{"compound": "SrMgOTe", "space_group": "Cmcm", "method": "DFT (PBE)", "volume per atom [Å3/atom]": 23}
{"compound": "LuOI", "space_group": "P4/nmm", "system": "+1% biaxial strain in the (001) plane", "method": "PBE+D3(BJ)", "lowest optical phonon frequency at Γ (imaginary shown as negative) [cm-1]": 49.83, "average high-frequency dielectric constant": 5.070, "mean long-wavelength refractive index": 2.252, "birefringence n∥ − n⊥ relative to the optic axis": -0.219}